Computed values

formula	space group	case	functional	result
CrHfSi2C4	P3m1	-	HSE06	lowest optical-branch frequency at the BZ center (negative for an imaginary mode) 53.63 cm-1
BaAu2P4	Fddd	+2% biaxial strain in the (010) plane	HISS	lowest optical-branch frequency at the BZ center (negative for an imaginary mode) 13.23 cm-1
PdSn	P63/mmc	-	PET-OMat-S (machine-learned potential)	lowest optical-branch frequency at the BZ center (negative for an imaginary mode) 103.7 cm-1
SnB2TiO6	R-3	+1.6% biaxial strain in the (11-20) plane, other dimensions held	PBEsol	lowest optical-branch frequency at the BZ center (negative for an imaginary mode) -84.53 cm-1; one-third of the trace of the high-frequency dielectric tensor 5.706; zero-frequency electronic refractive index (directional average) 2.389
Ge2BiInTe5	Cm	-	PET-OMat-S (machine-learned potential)	lowest optical-branch frequency at the BZ center (negative for an imaginary mode) -57.64 cm-1
KVF2Cl2	P4/mmm	-	PBEsol	lowest optical-branch frequency at the BZ center (negative for an imaginary mode) 86.52 cm-1
LiSb3O4Cl2	Amm2	+1% biaxial strain in the (100) plane	HSE06	lowest optical-branch frequency at the BZ center (negative for an imaginary mode) 68.16 cm-1
RbCu3Se2	P-3m1	-	r2SCAN	lowest optical-branch frequency at the BZ center (negative for an imaginary mode) 69.02 cm-1; average lattice thermal conductivity at 300 K 1.030 W/m·K; lattice contribution to the thermal conductivity normal to the c axis at 300 K 1.133 W/m·K; κL along the c axis at 300 K 0.825 W/m·K; κl,avg (300 K, no isotope scattering) 1.033 W/m·K